First-principles data

LiAsSe2 (Cm, No. 8) by AM05 -> average electron effective mass 0.09 m₀
Mg3AsP (P-3m1), 2 + 2 superlattice by DFT (PBEsol) -> atomic volume 20.1 A^3/atom